With r2SCAN+rVV10 with HSE06 band edges, we obtain for Ni substituting for Sn (Ni$_\text{Sn}$) in Ag$_2$CdSnSeS$_3$ (Cm) (remark: further charges may be stable) an unpaired electron count at charge +1 of 5, an unpaired electron count at charge 0 of 4 and an unpaired electron count at charge -1 of 3. Calculations on the (101) surface of CaZnSbF (P4/nmm) (ending in Sb over ZnF, from the bulk band edges) with DFT-r2SCAN yield an IP of 4.42 eV. With DFT-r2SCAN, we obtain for the S–Li complex (S$_\text{O}$–Li$_\text{Zn}$) in ZnO a metastable (0/−) level relative to the valence band maximum of 0.20 eV. With DFT-HSE06, we obtain for F on O's site in ScOCl (Pmmn) (remark: further charges may be stable) a (+/−) level relative to the valence band maximum of 5.22 eV and a (+/−) level's depth below the conduction band minimum of 0.78 eV. Calculations on the (11$\bar{2}$3) face of YAB (YAl$_3$(BO$_3$)$_4$) (R32) (top layer O, then half a layer of O, Y (out of YO), half a layer of B, half a layer of O, half a layer of O, AlBO (out of Al$_2$BO), O (out of 3 O) and O, from the bulk band edges) with DFT-HSE06 yield an IP of 8.37 eV. With r2SCAN+rVV10, we obtain for a random alloy of Ca$_4$BiPO (I4/mmm) an alloy formation energy relative to the end members of 20.5 meV atom⁻¹, an interaction parameter Ω of 0.287 eV per shared site, a crystallographic density D$_x$ of 4.15 g/cm^3 and a volume in excess of the Vegard's law prediction of 0.4 %. Calculations on Cu migration by the interstitial mechanism in chalcopyrite CuInS2 (I-42d) (charge: 1, path: the easiest) with r2SCAN on a learned potential's paths yield an E$_{mig}$ of 0.06 eV. Calculations on the (10-11) surface of CaMgMnF6 (P-31c) (ending in F (out of MgF) over F, Mn and MgF, from the bulk band edges) with r2SCAN+U yield an EA of 1.97 eV. Calculations on P vacancy in Sr2CaP2 (Ibam) (in the growth that favours it most) with r2SCAN+rVV10 with HSE06 band edges yield a ΔH$_f$ (E$_F$ = E$_{VBM}$ + E$_g$/2) of 0.86 eV. Calculations on a H interstitial defect (H$_\text{i}$) in Sr$_3$GeO$_5$ (P4/ncc) with DD-RSH-CAM yield a (+/−) level relative to the valence band maximum of 4.89 eV and a (+/−) level's depth below the conduction band minimum of 1.42 eV. With DFT-r2SCAN, we obtain for the vacancy–Si complex (v$_\text{As}$–Si$_\text{As}$) in GaAs a metastable (2+/+) level relative to the valence band maximum of 0.18 eV, a metastable (+/0) level relative to the valence band maximum of -0.08 eV, a metastable (0/−) level relative to the valence band maximum of 0.88 eV and a metastable (−/2−) level relative to the valence band maximum of 0.76 eV. Calculations on the (001) face of La$_3$Pt$_4$Ga$_2$ (C2/m) (top layer Pt, then Ga) with DFT-r2SCAN yield a mean tensile surface stress (τ$_{11}$ + τ$_{22}$)/2 of -0.7 N/m. With r2SCAN with HSE06 band edges, we obtain for Cd vacancy in Rb2Cd(SeO3)2 (R-3m) (remark: further charges may be stable) an unpaired electron count at charge +3 of 1, an unpaired electron count at charge +2 of 0.00, an unpaired electron count at charge -1 of 1 and an unpaired electron count at charge -2 of 0.00. Calculations on I substituting for Se (I$_\text{Se}$) in GaSe (C2/m) (site 4i at 0.04 0 0.33) with DFT-HSE06 (remark: further charges may be stable) yield a (+/−) level relative to the valence band maximum of 2.01 eV and a (+/−) level's depth below the conduction band minimum of 0.15 eV. Calculations on the (101) face of Ag$_2$PdF$_6$ (P4$_2$/mnm) (top layer AgF, then F, from the bulk band edges) with DFT-r2SCAN yield an IP of 6.85 eV. With DFT-r2SCAN, we obtain for the (100) surface of Eu2PdH4 (Pnma) (ending in half a plane of Eu2H2 over Eu, 3 H, Pd, Pd, 3 H, Eu and Eu2H2, from the bulk band edges) (remark: The ionisation energy lies outside the usual range, so it may be wrong) an IP of 1.74 eV. Calculations on the H self-interstitial (H$_\text{i}$) in Ba(OH)Br (Pnma) (in the growth that favours it most) with r2SCAN with HSE06 band edges yield a formation energy at the VBM for charge state +1 of -2.20 eV and a formation energy at the VBM for charge state -1 of 6.12 eV. With r2SCAN with HSE06 band edges, we obtain for a missing Se atom (v$_\text{Se}$) in Zn$_5$TeSe$_4$ (I$\bar{4}$m2) (site 4f at 0 0.5 0.65) (remark: further charges may be stable) a (2+/0) level relative to the valence band maximum of 1.06 eV and a (2+/0) level's depth below the conduction band minimum of 1.01 eV. With r2SCAN with HSE06 band edges, we obtain for K substituting for Ba (K$_\text{Ba}$) in Ba$_3$(BO$_3$)P (P6$_3$/mmc) (site 4f at 1/3 2/3 0.6) (remark: further charges may be stable) a (0/−) level relative to the valence band maximum of 0.24 eV and a (0/−) level's depth below the conduction band minimum of 2.03 eV. Calculations on F substituting for O (F$_\text{O}$) in K$_4$Er$_3$ScO$_8$ (R$\bar{3}$m) (site 18h at 0.16 0.84 0.56) with r2SCAN with HSE06 band edges (remark: further charges may be stable) yield a spectral width of the emission at T = 300 K (h⁺ capture, initial q = 0) of 0.69 eV. With r2SCAN with HSE06 band edges, we obtain for the O self-interstitial (O$_\text{i}$) in β-GaAlO$_3$ an unpaired electron count at charge +1 of 1, an unpaired electron count at charge 0 of 0.00 and an unpaired electron count at charge -2 of 0.00. Calculations on Li on Hg's site in HgZn3Te4 (Pmn21) (in the growth that favours it most) with r2SCAN+rVV10 with HSE06 band edges yield a ΔH$_f$ (E$_F$ = E$_{VBM}$ + E$_g$/2) of -0.12 eV. Calculations on Te vacancy in Ba2CaTe3 (P-3m1) (site 2d at 1/3 2/3 0.86) with r2SCAN+rVV10 with HSE06 band edges (remark: further charges may be stable) yield a zero-phonon line (ZPL) for electron capture at q = +2 of 1.09 eV, a d$_{FC}$ (electron capture, initial charge state +2) of 0.35 eV, a mean phonon energy E$_{ph}$ for capture of an electron by the +2 charge state of 16 meV, a lower-bound Huang-Rhys factor for capture of an electron by the defect with charge +2 of 21.7, a classical barrier height E$_b$ for radiationless electron capture at defect charge +2 of 0.40 eV and a vertical emission energy for radiative electron capture by the +2 state of 0.74 eV. With r2SCAN+rVV10 with HSE06 band edges, we obtain for a missing O atom (v$_\text{O}$) in O1-NiO$_2$ (P$\bar{3}$m1) a zero-phonon line (ZPL) for electron capture at q = +1 of 1.55 eV, a d$_{FC}$ (electron capture, initial charge state +1) of 0.12 eV, a vertical emission energy for radiative electron capture by the +1 state of 1.43 eV and an emission linewidth at 300 K for electron capture by the +1 charge state of 0.18 eV. Calculations on a missing Ga atom (v$_\text{Ga}$) in α-Ga$_2$O$_3$ with r2SCAN with HSE06 band edges yield a zero-phonon line (ZPL) for electron capture at q = -2 of 2.21 eV, a d$_{FC}$ (electron capture, initial charge state -2) of 1.21 eV, a mean phonon energy E$_{ph}$ for capture of an electron by the -2 charge state of 60 meV, a lower-bound Huang-Rhys factor for capture of an electron by the defect with charge -2 of 20.3, a classical barrier height E$_b$ for radiationless electron capture at defect charge -2 of 0.21 eV and a vertical emission energy for radiative electron capture by the -2 state of 1.00 eV. Calculations on Te on S's site in Sr3Te2S (I4/mmm) with DD-RSH-CAM (remark: further charges may be stable) yield a (2+/0) level relative to the valence band maximum of 0.04 eV and a (2+/0) level's depth below the conduction band minimum of 2.99 eV. With DFT-HSE06, we obtain for C7H3CdNO4 (P21/c) a calculated monolayer bandgap E$_g$ of 4.71 eV. Calculations on a random alloy of Ni$_{0.625}$Zn$_{0.375}$TiO$_3$ (R$\bar{3}$) with r2SCAN+U yield a V/N of 10.2 Å³ per atom. With r2SCAN+U, we obtain for the (111) surface of Ba2FeTaO6 (Fm-3m) (ending in half a plane of Fe over BaO3) a calculated energy gap at the surface of 1.44 eV. Calculations on the (10$\bar{1}$) face of V$_2$Se$_3$ (P2$_1$/m) (top layer Se, then Se and VSe) with DFT-r2SCAN yield a μ$_{loc}$ (topmost V atoms) of 1.60 Bohr magnetons. Calculations on a neutral Sr vacancy in SrRuO3 (C2221) (site 4a at 0.03 0 0, Sr-rich) with DFT-r2SCAN yield an energy of formation of 6.14 eV. Calculations on Al on Pb's site in PbTi2O6 (C2/m) with DD-RSH-CAM yield a (3+/−) level relative to the valence band maximum of 2.00 eV and a (3+/−) level's depth below the conduction band minimum of 0.84 eV.